DFT results

transition-state theory on r2SCAN+rVV10 (no better than guessing on published processes) run on Cu2O(100) at a bridging OH coverage of 5.6 nm⁻² (a proxy for the native oxide on Cu) versus amorphous TiO2 at a surface OH coverage of 4.1 nm⁻², initial uptake of TiCl4 with no inhibitor, precursor at 10 Pa (remark: this method missed its lab check on sticking probabilities; first steps on ideal surfaces, not a film's selectivity; one patch of a glass that a learned potential made; this approach missed its lab check on selectivity; uptake on TiO2 may be too high) finished: log₁₀ of the uptake-rate ratio of oxidized Cu to TiO2 at 150 °C = 0.0, log₁₀ of the uptake-rate ratio of oxidized Cu to TiO2 at 250 °C = 0.0, log₁₀ of the uptake-rate ratio of oxidized Cu to TiO2 at 350 °C = 0.0